{"formula": "Al₂PAs", "sg": "P2₁/m", "case": "in the unit cell of Ga₂PAs", "xc": "r2SCAN", "mean distance to the nearest neighbour [Å]": 2.344, "mean distance from the Al site to its 4 nearest neighbours [Å]": 2.443}
{"formula": "K₃In₂Cl₅", "sg": "I4/mmm", "case": "in the unit cell of K₃In₂Br₅", "xc": "r2SCAN", "mean distance to the nearest neighbour [Å]": 3.301, "mean distance from the Cl site to its 6 nearest neighbours [Å]": 3.307}
{"formula": "Zn4Pb2Se4TeS", "sg": "Cm", "case": "on the lattice of Zn4Hg2Se4TeS", "xc": "r2SCAN", "mean distance to the nearest neighbour [Å]": 2.503, "mean distance from the Pb site to its 4 nearest neighbours [Å]": 2.886}
{"formula": "Al₂TaC₃", "sg": "P3̄m1", "case": "under biaxial strain of +2% in the (101̄0) plane, other dimensions fixed", "xc": "PBEsol", "mean distance to the nearest neighbour [Å]": 2.170, "shortest distance from Al to its first shell of neighbours [Å]": 2.157, "longest distance from Al to its first shell of neighbours [Å]": 2.243}
{"formula": "NiCuSn₄", "sg": "P4/mmm", "case": "[110], [001] shear strain component = +1.2%", "xc": "r2SCAN", "mean distance to the nearest neighbour [Å]": 2.718, "shortest distance from Cu to its first shell of neighbours [Å]": 2.753, "longest distance from Cu to its first shell of neighbours [Å]": 2.770}
{"formula": "TiCrC2", "sg": "R3m", "case": "on the lattice of TiMoC2", "xc": "r2SCAN", "mean distance to the nearest neighbour [Å]": 2.126, "mean distance from the Cr site to its 6 nearest neighbours [Å]": 2.122}
{"formula": "In₂BP₃", "sg": "I4̄m2", "case": "under biaxial strain of -3.6% in the (001) plane, other dimensions fixed", "xc": "PBEsol", "mean distance to the nearest neighbour [Å]": 2.245, "shortest distance from B to its first shell of neighbours [Å]": 2.064, "longest distance from B to its first shell of neighbours [Å]": 2.064}
{"formula": "BSe", "sg": "R-3m", "case": "on the lattice of BS", "xc": "r2SCAN+D3(BJ)", "mean distance to the nearest neighbour [Å]": 1.834, "mean distance from the Se site to its 3 nearest neighbours [Å]": 2.001}